DFT results

Formula  Space group  Case  Method  Result
(112̄0)-oriented Ga₂Ni₂YMg surface  P3̄m1  thickness t = 4.2 Å  PBEsol+DMFT  largest long-lived d-shell local moment in the paramagnetic state 0.040 μB; largest instantaneous d-shell magnetic moment 0.951 μB; QP mass enhancement 1.101
NiCoIr₂  -  slab model of the (100) surface, ~7 Å thick  PBEsol+DMFT  largest long-lived d-shell local moment in the paramagnetic state 1.224 μB; largest instantaneous d-shell magnetic moment 1.762 μB; QP mass enhancement 1.904
CuNi₂Ru₂  P3̄m1  -  PBEsol+DMFT  largest long-lived d-shell local moment in the paramagnetic state 0.169 μB; largest instantaneous d-shell magnetic moment 1.565 μB; QP mass enhancement 1.505
GaMn₂W  Fm3̄m  -  PBEsol+DMFT  largest long-lived d-shell local moment in the paramagnetic state 0.502 μB; largest instantaneous d-shell magnetic moment 1.956 μB; QP mass enhancement 1.562
L12 PtFe₃  -  -  PBEsol+DMFT  largest long-lived d-shell local moment in the paramagnetic state 1.926 μB; largest instantaneous d-shell magnetic moment 2.466 μB
(110)-oriented CoCs₃H₆ surface  Fm3̄m  thickness t = 9.3 Å  PBEsol+DMFT  largest long-lived d-shell local moment in the paramagnetic state 0.036 μB; largest instantaneous d-shell magnetic moment 1.195 μB
inverse Heusler CoMn₂Ge  -  substitutional Mg impurity at the Mn site (next to 4 Ge and 4 Mn), substituted fraction x = 1/16  PBEsol+DMFT  largest long-lived d-shell local moment in the paramagnetic state 3.014 μB; largest instantaneous d-shell magnetic moment 3.272 μB
(110)-oriented RhMnTiHf surface  P4mm  thickness t = 4.4 Å  PBEsol+DMFT  largest long-lived d-shell local moment in the paramagnetic state 1.974 μB; largest instantaneous d-shell magnetic moment 2.716 μB; QP mass enhancement 2.784